Computed values

formula; space group; method; net spin moment [μB per atom]
Mn2Ti3Sn(PO4)6; R3; r2SCAN+U; 0.00
Ni6OF11; Amm2; r2SCAN+U; 0.00
VSb3(PO4)6; P1; r2SCAN+U; 0.06
Ba2GdCu5S6; C2/m; r²SCAN; 0.00